Computed values

Calculations on an adlayer of atomic Ta on Si-terminated TaSi2(10-12) (1.53 nm² cell) with optB88-vdW//rev-vdW-DF2 (remark: not checked against measurements; at best metastable in rev-vdW-DF2; lies above a mixture of thinner and denser layers in rev-vdW-DF2; may be far too high, as forms that rebuild the surface were set aside) yield a mean formation energy per adsorbate at 7.9 per nm², against Ta(s) of 0.53 eV. With RPBE//rev-vdW-DF2, we obtain for an adlayer of CH on Ru(10-11) (0.93 nm² cell) a mean formation energy per adsorbate at 1.1 per nm², against CH₄(g) and H₂(g) of 0.40 eV, a mean formation energy per adsorbate at 4.3 per nm², against CH₄(g) and H₂(g) of 0.53 eV, a mean formation energy per adsorbate at 7.6 per nm², against CH₄(g) and H₂(g) of 0.76 eV, a mean formation energy per adsorbate at 9.7 per nm², against CH₄(g) and H₂(g) of 0.87 eV, a mean formation energy per adsorbate at 11.9 per nm², against CH₄(g) and H₂(g) of 1.02 eV and a mean formation energy per adsorbate at 15.1 per nm², against CH₄(g) and H₂(g) of 1.29 eV.